First-principles data

Crystal & Symmetry & Case & Functional & Remark & Result \\
\hline
ordered In0.5Ga0.5N & Pmc21 & conduction electrons & HSE06 + SOC & - & thermoelectric power at 300 K and a carrier density of 1e+18 cm⁻³ -242 μV/K; thermoelectric power at 300 K and a carrier density of 1e+19 cm⁻³ -87 μV/K; thermoelectric power at 300 K and a carrier density of 1e+20 cm⁻³ -23 μV/K \\
Ca3UO6 & R-3 & electrons & HSE06 + SOC & The electrons are so heavy that they may hop rather than move in bands, which the calculation assumes & thermoelectric power at 300 K and a carrier density of 1e+18 cm⁻³ -794 μV/K; thermoelectric power at 300 K and a carrier density of 1e+19 cm⁻³ -595 μV/K; thermoelectric power at 300 K and a carrier density of 1e+20 cm⁻³ -396 μV/K; thermoelectric power at 300 K and a carrier density of 1e+21 cm⁻³ -193 μV/K \\
langasite & P3 & p-type carriers & HSE06 + SOC & The holes are so heavy that they may hop rather than move in bands, which the calculation assumes & thermoelectric power at 300 K and a carrier density of 1e+18 cm⁻³ 756 μV/K; thermoelectric power at 300 K and a carrier density of 1e+19 cm⁻³ 557 μV/K; thermoelectric power at 300 K and a carrier density of 1e+20 cm⁻³ 358 μV/K; thermoelectric power at 300 K and a carrier density of 1e+21 cm⁻³ 159 μV/K \\
marcasite FeS2 & Pnnm & electrons & r2SCAN + SOC & The undoped crystal's own electrons and holes change the coefficient by 10 μV/K or more up to 10¹⁸ per cm³ at 900 K, and the second set's often at heavier doping and lower temperature too. Those values hang on the gap, and on giving electrons and holes the same relaxation time. r2SCAN usually makes a gap too narrow. HSE06 gives these bands a gap of 2.24 eV & thermoelectric power at 300 K and a carrier density of 1e+18 cm⁻³ -719 μV/K; thermoelectric power at 300 K and a carrier density of 1e+19 cm⁻³ -522 μV/K; thermoelectric power at 300 K and a carrier density of 1e+20 cm⁻³ -331 μV/K; thermoelectric power at 300 K and a carrier density of 1e+21 cm⁻³ -168 μV/K \\